formula & symmetry & case & method & result & experimental value \\
\hline
Hf2Zr3S10 & - & sheet & PBE & lowest zone-center optical phonon frequency (negative if imaginary) 26.47 cm^-1 & - \\
Cd2S3SeZn2 & P3m1 & under biaxial strain of +1.5% in the (0001) plane & PBEsol & lowest zone-center optical phonon frequency (negative if imaginary) 27.67 cm^-1 & - \\
titanium dioxide & P3_121 & - & PBEsol & lowest zone-center optical phonon frequency (negative if imaginary) 17.45 cm^-1; average high-frequency dielectric constant 3.664; isotropically averaged refractive index n(λ → ∞) 1.914; birefringence Δn (ne − no) 0.036 & TiO2 (phase not stated): refractive index 2.586, size of the birefringence 0.287 (single crystal); TiO2 (rutile, P42/mnm): electronic permittivity 7 \\
Pd3Bi2Te2 & R-3m & - & SevenNet-l3i5 (machine-learned potential) & lowest zone-center optical phonon frequency (negative if imaginary) -42.13 cm^-1 & - \\